First-principles data

Q: What does r²SCAN give for a Si vacancy near the interface of SiO2 on Si0.5Ge0.5(001) strained to Si (7.9 Å into the Si0.5Ge0.5 from interface 1, at a site bonded to 2 Ge + 2 Si) (remark: one site in one model; the defect moves or rebonds away from this site; the same calculation in HSE06 missed its lab check)?
A: The effective correlation energy U (charge -2) is 0.48 eV and the effective correlation energy U (charge -3) is 0.17 eV.

Q: What does HSE06 give for near-interface C_Si in SiO$_{2}$/4H-SiC (polar faces) (SiO$_{2}$/4H-SiC interface #2 (C-face, (000$\bar{1}$)), 1.3 Å on the amorphous SiO$_{2}$ side, bonded to 4 O) (remark: one site in one model; involves a charge that breaks a bond of the interface's own; this method missed its lab check)?
A: The effective correlation energy U (charge 0) is 2.74 eV.

Task: estimate the HISS result for an N vacancy near the interface of HfO2 on GaN(0001) (4.1 Å into the GaN from interface 1, the Ga face, (0001), of GaN against HfO2, at a site bonded to 4 Ga) (remark: one site in one model; the same calculation in HSE06 missed its lab check).
Answer: effective correlation energy U (charge +2) -0.11 eV, effective correlation energy U (charge +1) 2.65 eV and effective correlation energy U (charge 0) -0.03 eV

Q: What does TASK give for a missing Si atom close to the Si$_{2}$N$_{2}$O/Si(001) heterointerface (d = 5.0 Å into Si from interface 2, 4 bonded Si neighbours) (remark: one site in one model; a nearby site is lower; a lower state of another sort isn't counted; its rebonding leaves an atom further out short of a bond; not converged with the cell's size; the same calculation in HSE06 missed its lab check)?
A: The effective correlation energy U (charge +1) is -0.14 eV and the effective correlation energy U (charge 0) is 1.25 eV.

Q: What does HSE06 (relaxed in HSE06) give for oxygen interstitial (O_i) in amorphous In-Zn oxide with In:Zn = 5:1 (at a site where it rests at charge 0 as a peroxide ion, with O bonded to In at 2.31 Å, In at 2.36 Å, In at 2.42 Å, and O bonded to Zn at 2.06 Å, In at 2.20 Å, In at 2.39 Å) (remark: a learned potential made the glass; not checked against measurements, and a related check on crystals missed; one site in one model; a lower form of another sort isn't counted)?
A: The effective correlation energy U is -1.12 eV.

Task: estimate the HSE06 result for a Ga vacancy near the interface between HfO$_{2}$ and GaAs(110) (distance 7.1 Å into GaAs from interface 2, (110) lower face of GaAs meeting HfO$_{2}$, site coordinated by 4 As) (remark: one site in one model; the defect moves or rebonds away from this site; this method missed its lab check).
Answer: effective correlation energy U (charge +2) -0.59 eV, effective correlation energy U (charge +1) 1.09 eV, effective correlation energy U (charge 0) -0.76 eV and effective correlation energy U (charge -1) 0.27 eV

Task: estimate the HISS result for interstitial H near the interface of HfO2 on Si(001) (0.2 Å into the Si from interface 1, the upper (001) face of Si against HfO2, bonded to 1 O at charge +1, bonded to 2 Hf at charge -1) (remark: one site in one model; its rebonding leaves an atom further out short of a bond; its depth differs with its charge; the same calculation in HSE06 missed its lab check).
Answer: effective correlation energy U (charge 0) -2.60 eV

Q: What does TASK give for a Si vacancy near the interface of HfO2/SiO2 on Si0.75Ge0.25(001) strained to Si (3.1 Å into the Si0.75Ge0.25 from interface 4, the lower (001) face of Si0.75Ge0.25 against SiO2, at a site bonded to 2 Ge + 2 Si) (remark: one site in one model; a nearby site is lower; a lower state of another sort isn't counted; not converged with the cell's size; the same calculation in HSE06 missed its lab check)?
A: The effective correlation energy U (charge 0) is 0.38 eV and the effective correlation energy U (charge -1) is 0.39 eV.

Q: What does HISS give for interstitial oxygen near the interface between amorphous HfO$_{2}$ and the underlying amorphous InGaZn$_{4}$O$_{7}$ (within amorphous InGaZn$_{4}$O$_{7}$, 1.0 Å off interface 2, attached to 2 O in charge state q = +2, to 2 Hf and 1 Zn in charge state q = -2) (remark: one site in one model; the defect moves or rebonds away from this site; the same calculation in HSE06 missed its lab check)?
A: The effective correlation energy U (charge +1) is -0.94 eV.

Task: estimate the TASK result for the indium vacancy near the interface between Al$_{2}$O$_{3}$ and As-terminated In$_{0.5}$Ga$_{0.5}$As(001) (5.4 Å into In$_{0.5}$Ga$_{0.5}$As from interface 2, lower As-terminated (001) In$_{0.5}$Ga$_{0.5}$As against Al$_{2}$O$_{3}$, site bonded to 4 As) (remark: one site in one model; the defect moves or rebonds away from this site; the same calculation in HSE06 missed its lab check).
Answer: effective correlation energy U (charge +2) -0.01 eV, effective correlation energy U (charge +1) 0.60 eV and effective correlation energy U (charge 0) -0.25 eV

Task: estimate the HSE06 result for gallium on the arsenic site near the Al$_{2}$O$_{3}$/GaAs(001) interface (As-terminated GaAs) (1.5 Å into the GaAs from interface 2, the lower As-terminated (001) face of GaAs against Al2O3, at a site bonded to 1 Al + 1 As + 2 Ga) (remark: one site in one model; includes a wider rearrangement of the stack; this method missed its lab check).
Answer: effective correlation energy U (charge -1) 0.18 eV

Task: estimate the HISS result for O interstitial near the SiO$_{2}$/Si$_{3}$N$_{4}$ interface (depth of 3.0 Å in amorphous SiO$_{2}$ from interface 1, 2 Si neighbor(s) in charge state 0, 2 Si neighbor(s) in charge state -2) (remark: one site in one model; the defect moves or rebonds away from this site; not converged with the cell's size; its depth differs with its charge; the same calculation in HSE06 missed its lab check).
Answer: effective correlation energy U (charge -1) 0.24 eV